DFT results

According to SOGGA11, a Cr(V) center in dreyerite (bismuth vanadate) (sublattice concentration 1/6) has a net spin magnetic moment per cell of 1 μB and a maximum site-projected spin moment of 0.805 μB.

At the LAK level, a neutral Mn vacancy (site 2 of 2) in MgMn2P2O8F2 in P1 (30-atom cell) shows a net spin magnetic moment per cell of 9 μB and a maximum site-projected spin moment of 2.972 μB.